First-principles data

IrCo2Ni, (11-20)-cut slab, about 8 Å thick, with Ru for the outermost Co by HISS (remark: doubtful: the run may have ended in a false, metastable or unconverged electronic or spin state) -> work function 4.3 eV